DFT results

## freestanding ZrO2 membrane with (001) faces and 6 cation layers, derived from the polar oIII polymorph (Pca2_1), polar direction [001], 1×2 periodicity, 2 each of OH⁻/H⁺ adsorbed on the positive/negative surface, 1 Zr-site Ba and 1 V_O, all per 53 Å² cell, dopants in the film's center
PBEsol on r²SCAN+rVV10 geometries results
remark: not checked against measurements; sensitive to the arrangement of H; its sign can depend on which middle layer the dopants took
change in the vacuum level difference across the slab relative to the undoped slab (positively polarised face minus negatively polarised face): -0.27 eV

## freestanding Hf0.5Zr0.5O2 membrane with (111) faces and 6 cation layers, derived from the polar oIII polymorph (Pca2_1), polar axis c, Hf and Zr in alternate planes, with 1 × (OH⁻ added on the positive face and H⁺ added on the negative face), doped with 2 La for Hf and 1 O vacancy per 45 Å² cell, dopants in the outermost cation layer at the polarization's positive face
LDA on r²SCAN+rVV10 geometries results
remark: not checked against measurements; sensitive to the arrangement of H
change in the vacuum level difference across the slab relative to the undoped slab (positively polarised face minus negatively polarised face): -1.27 eV

## free-standing (101) slab of tetragonal (P42/nmc) HfO2 with 6 cation layers, indexed on a 3.6 × 3.6 × 5.2 Å cell, with 2 H2O taken up on each face, doped with 1 Ti for Hf per 45 Å² cell, dopants in the middle layers
r²SCAN+rVV10 results
remark: not checked against measurements; sensitive to the arrangement of H; its sign can depend on which middle layer the dopants took
ΔE_vac(doped) − ΔE_vac(undoped), both taken as the originally higher-E_vac face minus the originally lower one: -0.35 eV

## a free-standing (111) film of 6 cation layers cut from polar orthorhombic (Pca21) ZrO2, polar axis c, with 1 × (OH⁻ added on the positive face and H⁺ added on the negative face), doped with 1 Ge for Zr per 46 Å² cell, dopants in the middle layers
PBEsol on r²SCAN+rVV10 geometries results
remark: not checked against measurements; sensitive to the arrangement of H; its sign can depend on which middle layer the dopants took
change in the vacuum level difference across the slab relative to the undoped slab (positively polarised face minus negatively polarised face): 0.29 eV

## freestanding ZrO2 membrane with (111) faces and 6 cation layers, derived from the polar oIII polymorph (Pca2_1), polar direction [001], 1×2 periodicity, 2 each of OH⁻/H⁺ adsorbed on the positive/negative surface, 2 Zr-site La and 1 V_O, all per 92 Å² cell, dopants in the film's center
LDA on r²SCAN+rVV10 geometries results
remark: not checked against measurements; sensitive to the arrangement of H; its sign can depend on which middle layer the dopants took
change in the vacuum level difference across the slab relative to the undoped slab (positively polarised face minus negatively polarised face): -0.73 eV

## vacuum-separated Hf0.5Zr0.5O2 (-111) slab containing 6 cation layers and constructed from the monoclinic structure (space group P21/c), Hf and Zr in alternate planes, with 2 H2O taken up on each face, doped with 1 Ti for Hf per 44 Å² cell, dopants in the outermost cation layer at the face with the higher vacuum level before doping
r²SCAN on r²SCAN+rVV10 geometries results
remark: not checked against measurements; sensitive to the arrangement of H
ΔE_vac(doped) − ΔE_vac(undoped), both taken as the originally higher-E_vac face minus the originally lower one: 0.12 eV